Calculated properties

We ran r2SCAN+rVV10 on the band of the antisymmetric N-H stretch of weakly hydrogen-bonded NH2 bonded to Hf and Si (the lower in wavenumber of 2 such; one mode per cell) at the reacting site before the step N-HfCl(NH2)2* + NH3 → N-Hf(NH2)3* + HCl (earlier: HfCl4 binds at N-H and loses Cl as HCl, then NH3 replaces the grafted group's Cl with NH2, releasing HCl (twice)) on β-Si3N4(0001) with 6.0 NH2 and 6.0 NH per nm² (1.5 nm² cell) (remark: not checked against measurements) and found that its infrared intensity (per cell, field normal to the surface) is 11 km/mol.

When an α-In2Se3-type monolayer of Ga2S3 (at -1% biaxial strain, uniform polarization reversal at fixed lattice, starting with the fourfold metal below and sixfold above, s is the path length over all atoms) is calculated with r2SCAN+rVV10 (remark: not checked against measurements), the electrostatic potential step at s = 1.97 Å (vacuum above minus below) is 0.00 V.

We ran optB88-vdW//rev-vdW-DF2 on the reaction CH3CH2OH* → CH3CH2O* + H* on Rh(111) precovered with 9.9 F per nm² (1.01 nm² cell) (remark: the same calculation in rev-vdW-DF2 missed its lab check on clean surfaces' barriers; the barrier may be too high, as the path starts above the reactants' lowest state) and found that its activation barrier from the adsorbed reactant is 2.13 eV, its reverse activation barrier from the separately adsorbed products is 1.30 eV, its energy of the transition state relative to the gas-phase reactant is 0.36 eV and its energy of the transition state less that on the clean surface, both relative to the gas is 0.33 eV.

We ran r2SCAN on r2SCAN+rVV10 geometries on a surface O atom (bonded to 2 Hf, and to Al of the adsorbate; 0.2 Å below the adsorbate-free surface's top heavy atom) beside intact adsorbed AlCl3 on hydroxyl-covered monoclinic HfO2(001) with a bridging OH density of 7.6 × 10¹⁴ cm⁻² (coverage 0.95 per nm²) (remark: at best metastable, as a reacted form is lower) and found that its Bader charge of O (ground state) is -1.44 e and its Bader charge of O (with the core hole, counting its charge) is -0.85 e.

When Cl on O's site next to N on O's site in monoclinic ZrO2 (P21/c) (charge +3, spin 1/2, on the O site with 3 Zr at a mean 2.09 Å and the O site with 3 Zr at a mean 2.09 Å, about C1 symmetry, nucleus: Zr with 7 O at 2.03 to 2.28 Å, 3.1 Å from the atom with the most spin) is calculated with PBEsol on HSE06 geometries (remark: the isotropic part is numerically unsure by about 3 MHz; the isotropic part lacks core polarization), the isotropic ⁹¹Zr hyperfine coupling a is -21.9 MHz.

We ran rev-vdW-DF2 on Zn_5 cluster on monolayer WS2 (lowest form found, unreacted with the surface) (remark: the same calculation in r2SCAN+rVV10 missed its lab check; a larger cell may hold a lower, longer shape) and found that its binding energy per atom against isolated adatoms (positive if bound) is 0.15 eV, its energy to detach one atom as an isolated adatom is 0.17 eV, its energy per atom relative to the bulk metal is 0.80 eV, its binding energy per atom against free atoms (positive if bound) is 0.30 eV and its energy to split into adsorbed clusters of 3 and 2 atoms is 0.33 eV.

We ran HSE on a vacancy–silicon defect pair (V_P–Si_Ga) in Ga1 P1 (charge -1, spin 1/2, about C1 symmetry, nucleus: P with 4 Ga at 2.35 to 2.39 Å, 2.39 Å from the atom with the most spin) (remark: a lower, rearranged state exists; the isotropic part lacks core polarization) and found that its isotropic ³¹P hyperfine coupling a is 129 MHz and its axial ³¹P hyperfine coupling b (A∥ = a + 2b) is 15.9 MHz.

When the aqueous ligand substitution [WO(OH)3(H2O)2] + H4SiO4 → [WO(H3SiO4)(OH)2(H2O)2] + H2O (ligand, in any protonation state: silicate) is calculated with PBE0-D3(BJ)/SMD//B3LYP-D4 with 12 explicit outer waters (remark: not checked against measurements, and ωB97M-V/SMD's mean absolute error on binding constants is 2.5 log units), the log10 of the equilibrium constant at 25 °C is 2.2.

When an ordered monolayer of the carboxylic acid C11H5F17O2 (R-COOH → RCOO* + ½ H2, R = 1H,1H,2H,2H-perfluorodecyl) on bare Pd(111) (3.81 molecules per nm², 1 per cell) is calculated with r2SCAN+rVV10 on rev-vdW-DF2 geometries (remark: this kind of calculation missed its lab check; r2SCAN+rVV10's magnetism here may be an artefact; such changes were mostly too negative), the change in work function on coating is 0.90 eV.

When an O atom (bonded to 2 Ga and 1 Zn; 2.98 Å from the defect) at an O vacancy holding one H (charge +1; as H on metal; the missing O was bonded to 3 Ga; nearest metals Ga at 1.6 Å, Ga at 2.2 Å, Ga at 2.7 Å, Zn at 3.2 Å and Ga at 3.5 Å) in amorphous Ga-Zn oxide (Ga:Zn = 2:1) is calculated with r²SCAN (remark: not checked against measurements; a learned potential made the glass; without the cell's charged background, about 0.2 eV higher per unit of positive charge; with the core hole its sign may differ), the initial-state O 1s binding-energy shift (relative to its element's mean in the defect-free film) is -0.07 eV and the initial-state O 1s binding-energy shift (relative to the same atom without the defect) is 0.07 eV.

We ran r2SCAN molecular dynamics on the recoil ejection of SiF from the surface of Si(110), with one H on each top Si atom, then modified (H replaced by F: 9.6 per nm²) (kick along the outward normal to the group SiF as a whole, which has 3 Si-Si bonds to the surface and whose Si lies 1.34 Å below the highest atom, 1.25 nm² cell at 0 K, one trajectory after a recoil of 8.71 eV) and found that its kinetic energy of the SiF along the normal (at 109.71 fs) is 0.62 eV and its kinetic energy of the SiF along the normal (at 142.41 fs) is 0.51 eV.

When aqueous-phase scission of the indium–phosphorus bond in In(OH)2(H2O)-PH2 (a molecular model for InP) by HBr (3 further explicit waters, etchant at 1 mol/L, its parts already together, a path on which the metal first binds the new group) is calculated with ωB97M-V/C-PCM//B3LYP-D4 (remark: this method missed its lab check; the change with temperature is unreliable; the metal has fewer neighbors than in many solids, so may react far more easily than its film; the metal may hold too few waters; ωB97M-V's barriers on metals are below measured ones), the log10 of the Eyring rate per bond in s⁻¹ (80 °C, 1 mol/L of preassociated etchant) is -2.6.

We ran RPBE//rev-vdW-DF2 on the reaction SiH4* → SiH3* + H* on Si-terminated tetragonal MoSi2(112) precovered with 1.8 C6H6 per nm² (1.65 nm² cell) (remark: not checked against measurements; an adsorbed state may be short-lived) and found that its reaction energy (each species adsorbed separately) is -0.61 eV.

We ran r²SCAN on an In atom (bonded to 5 O; to 4 O without the defect; 3.42 Å from the defect) at an O vacancy holding two H (charge 0; as two H on metals; the missing O was bonded to 3 In; nearest metals In at 1.8 Å, In at 2.3 Å, In at 2.4 Å, In at 3.1 Å and In at 3.3 Å) in amorphous InZnO_x (In/Zn = 5/1) (remark: such values missed their lab check, which had only other elements; a learned potential made the glass) and found that its quadrupole coupling C_Q of ¹¹⁵In is -247 MHz and its field-gradient asymmetry η is 0.70.

When the breaking of the Ga-N bond in a cluster model of GaN, Ga(OH)F(H2O)-NHGa(OH)2(H2O), on reaction with OH⁻ in the aqueous phase (3 further explicit waters, etchant at 1 mol/L, hydrolysis) is calculated with r2SCAN-D4/SMD//B3LYP-D4 (remark: this method missed its lab check; the change with temperature is unreliable; the metal has fewer neighbors than in many solids, so may react far more easily than its film; the metal may hold too few waters; ωB97M-V's barriers on metals are below measured ones; forms with a further bridge, which can be much lower, were left out), the log10 of the Eyring rate per bond in s⁻¹ (80 °C, 1 mol/L of etchant) is 5.1.

When a surface Ru atom (bonded to 9 Ru, and to C and Zr of the adsorbate; 0.2 Å above the adsorbate-free surface's top heavy atom) beside intact adsorbed ZrCp(NMe2)3 on adsorbate-free Ru (0001) facet (coverage 0.99 per nm²) is calculated with r2SCAN on r2SCAN+rVV10 geometries (remark: partly dissociated, with a bond stretched by over 18%), the Bader charge of Ru (ground state) is -0.10 e and the Bader charge of Ru (with the core hole, counting its charge) is -0.35 e.

When a free-standing 0.63 nm thick (01-12) film of Pt2Al3 (P-3m1) (9 atomic layers, 300 K, current along [2-1-10]) is calculated with r²SCAN (remark: not checked against measurements), the ballistic conductance per width is 4.45 G₀/nm, the ballistic conductance per cross-sectional area is 0.544 ×10¹⁵ S/m², the ratio to the bulk's ballistic conductance per area is 1.12 and the ratio to the bulk's conductivity (at the same constant relaxation time) is 0.805.

When dissolved V in Ni3 Si1 (Pm-3m) (rich limits set by the pure elements or spontaneous vacancies, ignoring other compounds) is calculated with r²SCAN (remark: not checked against measurements), the equilibrium activation energy of diffusion as an interstitial, from its most stable site (Ni-rich) is 5.69 eV and the equilibrium activation energy of diffusion as an interstitial, from its most stable site (Si-rich) is 5.04 eV.

When a nitrogen–aluminum defect pair (N_Ge–Al_Ge) in Ge (at the measured lattice, charge -1, spin 1/2, about Cs symmetry, nucleus: N with 1 Al at 1.90 Å and 2 Ge at 1.94 to 1.95 Å, part of the defect, 2.87 Å from the atom with the most spin) is calculated with r2SCAN on HSE06 geometries (remark: this charge is never the stable one; in a test radical the isotropic part was over 25% off the all-electron value), the isotropic ¹⁴N hyperfine coupling a is 55.7 MHz and the axial ¹⁴N hyperfine coupling b (A∥ = a + 2b) is 5.75 MHz.

We ran rev-vdW-DF2 on the reaction Hf(CH3OH)(MeCp)2N* → Hf(MeCp)2N* + CH3OH* on Hf/N-terminated HfN(100) (remark: this method missed its lab check) and found that its activation barrier from the adsorbed reactant is 0.07 eV.

We ran GGA-PBEsol on an adsorbed Os monomer on graphene (remark: the same calculation in r2SCAN+rVV10 missed its lab check on barriers) and found that its hopping diffusion barrier in the easiest direction is 0.653 eV.

When gallium vacancy in the vicinity of the interface between a pseudomorphic In0.5Ga0.5As layer and InP(001) (8.1 Å into the In0.5Ga0.5As from interface 1, at a site bonded to 4 As) is calculated with HSE (remark: one site in one model; one charge is only metastable; this method missed its lab check), the transition level above valence band of In0.5Ga0.5As (-2/-3) is 0.53 eV, the transition level below conduction band of In0.5Ga0.5As (-2/-3) is -0.02 eV, the transition level above valence band of InP (-2/-3) is 1.00 eV and the transition level below conduction band of InP (-2/-3) is 0.32 eV.

We ran r²SCAN on an O atom (bonded to 2 In and 1 Ga; 3.59 Å from the defect) at an O vacancy (charge +2; the missing O was bonded to 2 In and 1 Ga; nearest metals Ga at 2.0 Å, In at 2.1 Å, In at 2.5 Å, In at 3.0 Å and In at 3.2 Å) in amorphous InGaO_x (In/Ga = 1/2) (remark: not checked against measurements; a learned potential made the glass; without the cell's charged background, about 0.2 eV higher per unit of positive charge; with the core hole its sign may differ) and found that its initial-state O 1s binding-energy shift (relative to its element's mean in the defect-free film) is -0.05 eV and its initial-state O 1s binding-energy shift (relative to the same atom without the defect) is 0.09 eV.

We ran optB88-vdW//rev-vdW-DF2 on the CH3CH2I* → CH2CH2I* + H* step on an Ir(111) slab with 2.5 Me-amd per nm² already adsorbed (1.61 nm² cell, Me-amd: N,N'-dimethylacetamidinate) (remark: the same calculation in rev-vdW-DF2 missed its lab check on clean surfaces' barriers) and found that its activation barrier from the adsorbed reactant is 0.80 eV, its reverse activation barrier from the separately adsorbed products is 1.00 eV and its energy of the transition state relative to the gas-phase reactant is 0.00 eV.

We ran rev-vdW-DF2 on gaseous AgC10F7H10N2, the monomer of Ag3(C10H10F7N2)3 (C10H10F7N2 has SMILES CC(C)(C)c1cc(C(F)(F)C(F)(F)C(F)(F)F)n[n-]1) (from the crystal with space group P21/c, 4 formula units per primitive cell, an ordered model of a disordered crystal) and found that its dipole moment is 4.18 D.

We ran r²SCAN on a Ga atom (bonded to 4 O; 3.51 Å from the defect) at an O vacancy (charge 0; the missing O was bonded to 3 Ga; nearest metals Ga at 1.5 Å, Ga at 1.7 Å, Ga at 2.5 Å, Ga at 3.3 Å and Ga at 3.5 Å) in In-Ga-Zn oxide (amorphous, 1:4:1 metal atomic ratio) (remark: not checked against measurements; a learned potential made the glass; with the core hole its sign may differ) and found that its initial-state Ga 1s binding-energy shift (relative to its element's mean in the defect-free film) is -0.21 eV and its initial-state Ga 1s binding-energy shift (relative to the same atom without the defect) is -0.06 eV.

We ran LAK on r2SCAN geometries on Zr_Sn-doped Zn2SnO4 (P4122) at 25% site fraction, 3.1×10²¹ Zr/cm³ (periodic array of neutral dopants, at the undoped r2SCAN lattice, no spin-orbit coupling) (remark: the same calculation in HSE06 missed its lab check) and found that its theoretical change in the band gap on doping (between the host-like band edges) is 0.337 eV.

We ran r²SCAN on the molecular O2 interstitial defect in amorphous InGaO (In/Ga = 1/5) (at a site beside a void where it rests at charge 0 as a triplet O2 molecule, with O bonded to no metal, and O bonded to no metal) (remark: a learned potential made the glass; not checked against measurements, and a related check on crystals missed; one site in one model) and found that its effective correlation energy U is -0.57 eV.

We ran r2SCAN+rVV10 on a shorted capacitor of wurtzite AlN (0001) between RuAl(110) electrodes (8 cation planes thick, CsCl-type RuAl strained to fit the film, abrupt single-domain model, polarized from bottom to top, with one N moved from the film's outermost layer into the electrode at the top interface, one per 83 Å², neutral cell, planes counted from the interface that the polarization points away from) (remark: not checked against measurements; the electrode is strained by up to 6.2%; an electrode reconstructed) and found that its mean cation Bader charge in cation plane 1 is 2.39 e, its mean cation Bader charge in cation plane 2 is 2.40 e, its mean cation Bader charge in cation plane 3 is 2.40 e, its mean cation Bader charge in cation plane 4 is 2.40 e, its mean cation Bader charge in cation plane 5 is 2.40 e and its mean cation Bader charge in cation plane 6 is 2.40 e.

When gaseous GeF (name: fluorogermylidyne radical) is calculated with binary-encounter-Bethe (BEB) theory on G0W0 levels//ωB97X-D3(BJ) (remark: not checked against measurements), the total electron-impact ionization cross section at 8 eV is 0.0844 Å², the total electron-impact ionization cross section at 10 eV is 0.460 Å², the total electron-impact ionization cross section at 12 eV is 0.781 Å², the total electron-impact ionization cross section at 15 eV is 1.28 Å², the total electron-impact ionization cross section at 20 eV is 2.29 Å² and the total electron-impact ionization cross section at 30 eV is 3.63 Å².

When an extra O atom in amorphous W39Si23N38 (mean over cells, without zero-point energy) is calculated with PBEsol on rescaled r2SCAN geometries (remark: not checked against measurements; a cell of the glass isn't fully settled; the settled glass's own saddles weren't calculated, which makes the barrier unsure; a lower path may have been missed; for H in metallic glasses such barriers are mostly above the measured ones; a learned potential made the glass), the activation energy of permeation (per atom, from triplet O2 gas) is -0.65 eV.

We ran HSE on a scandium–lithium defect pair (Sc_Al–Li_Al) in Al1 N1 (charge 0, spin 1, about Cs symmetry, nucleus: Li with 4 N at 1.91 to 2.16 Å, part of the defect, 2.15 Å from the atom with the most spin) and found that its principal ⁷Li hyperfine value (smallest in size) is -1.36 MHz, its principal ⁷Li hyperfine value (middle in size) is -4.41 MHz and its principal ⁷Li hyperfine value (largest in size) is -7.62 MHz.